{"compound": "short-circuited TaN(111)/Pca2_1-Hf0.5Zr0.5O2(001)/TaN(111) heterostructure with each electrode terminated by its Ta plane", "system": "4 cation planes thick, ordered alloy, rock-salt TaN strained to fit the film, abrupt single-domain model, polarization counted from cubic fluorite, at the interface that the polarization points away from", "method": "r2SCAN+rVV10", "remark": "not checked against measurements; an electrode reconstructed", "density of atomic contacts across the interface between film-side Hf and electrode-side Ta [per nm²]": 12.6, "d_min(Hf_film–Ta_electrode) [Å]": 3.01, "mean contact distance d(Hf_film–Ta_electrode) [Å]": 3.53}